First-principles data

Q: What does r²SCAN+rVV10 give for RbInBr6 (rubidium indium bromide) (space group P1)?
A: The rubidium 4p occupation number per atom is 6.0, the Rb 4p-band center vs. VBM (occupied states) is -9.47 eV, the indium 5s occupation number per atom is 0.9, the In 5s-band center vs. VBM (occupied states) is -5.78 eV, the indium 5p occupation number per atom is 1.5 and the bromine 4p occupation number per atom is 5.3.